Task: estimate the PET-MAD-S 1.6+D3(BJ) (machine-learned potential) result for FrICl2 [R-3m, rhombohedral].
Answer: Voigt–Reuss–Hill shear modulus 10.69 GPa, VRH Young's modulus 27.71 GPa, elastic stiffness c11 37.51 GPa, elastic stiffness c12 16.69 GPa, elastic stiffness c13 10.83 GPa and elastic stiffness c33 53.02 GPa

Task: estimate the GGA-PBEsol result for the CaAu2GaAl (100) surface [P4/nmm, tetragonal] (6.5 Å thin film).
Answer: specific surface energy 1.03 J m-2

Task: estimate the GGA-PBEsol result for a (110)-cut slab of Cr4Al (thickness ≈ 9 Å, indexed as {310} in the underlying cubic cell, Mn substituted for the outermost Cr) (remark: doubtful).
Answer: net magnetization 0.34 μB/atom

Q: What does LDA give for the Pb2SnS3 (010) surface [Pmmn, orthorhombic] (12.4 Å thin film)?
A: The CBM depth below vacuum is 3.53 eV.